Calculated properties

1. monoclinic HfO$_2$, Ta$_\text{Hf}$–S$_\text{O}$ center, charge +1, on the O site with 3 Hf at 2.04 to 2.14 Å, atom: Hf with 6 O at 2.03 to 2.25 Å and 1 S at 2.55 Å, 2.6 Å from the defect: PBEsol ΔSCF on r²SCAN geometries (remark: such values missed their lab check, which had only other elements; the frozen core may make Hf's shifts 10 to 20% too large) core-level Hf 4f binding-energy shift (relative to the perfect crystal) 0.13 eV
2. orthorhombic Hf$_{0.5}$Zr$_{0.5}$O$_2$ MIM structure (W(001) electrodes, O excess of 6.0 atoms/nm²), Hf atom (bonded to 6 O at 2.02 to 2.71 Å and 1 N at 2.14 Å; bonded to the added N; 3.0 Å into the orthorhombic Hf0.5Zr0.5O2 from the electrode's outer plane that the polarization points away from) at N on O's site (1.3 Å outside the electrode's outer plane that the polarization points away from) in a stack: LAK ΔSCF on r²SCAN geometries (remark: atoms' shifts narrowly missed their lab check; one small model of the interface; the stack has a lower, rebuilt form; the shift's zero is unsure by a few tenths of an eV; the frozen core made Hf's shifts 21% too large in test molecules) core-level Hf 4f binding-energy shift (relative to the mean line 3 to 5.5 Å from the metal in the orthorhombic Hf0.5Zr0.5O2 without the defect) -0.48 eV
3. m-HfO$_2$(010) between Mo(110) electrodes, Hf atom (bonded to 6 O at 1.99 to 2.63 Å; bonded to the added O; 2.5 Å into the monoclinic HfO2(010) from the electrode's outer plane) at interstitial O (1.5 Å outside the electrode's outer plane) in a stack: LAK ΔSCF on r²SCAN geometries (remark: atoms' shifts narrowly missed their lab check; one small model of the interface; without the defect, a final state screened by an electron from the metal, up to 1 eV under the poorly screened one; a final state screened by an electron from the metal, up to 1 eV under the poorly screened one; the frozen core made Hf's shifts 21% too large in test molecules) core-level Hf 4f binding-energy shift (relative to the same atom without the defect) 0.22 eV
4. amorphous HfO2 on amorphous Al2O3, Hf atom (bonded to 1 H at 1.90 Å and 5 O at 2.04 to 2.16 Å; bonded to the added H; 1.5 Å into the amorphous HfO2 from the interface) at an O vacancy with added H (charge +1; 0.5 Å into the amorphous HfO2 from the interface) in a stack: HSE06 ΔSCF (remark: atoms' shifts narrowly missed their lab check; one small model of the interface; includes a wider rearrangement of the stack; atoms move off their sites; the frozen core made Hf's shifts 21% too large in test molecules) core-level Hf 4f binding-energy shift (relative to the mean line inside the amorphous HfO2 without the defect) 0.01 eV